1. cobalt in P63/mmc, cleavage along a (0001) plane doped with As at Co sites, 4.78 As atoms/nm² (1 per 4 primitive surface cells), charge-neutral supercell, cleaved between atomic layers 1.98 Å apart: DFT-PBEsol (remark: not checked against measurements) change in rigid work of separation per As atom relative to the pure crystal -1.36 eV, maximum traction under rigid separation 30.2 GPa, relative change in cohesive strength (peak traction) vs. the pure crystal -16.8 %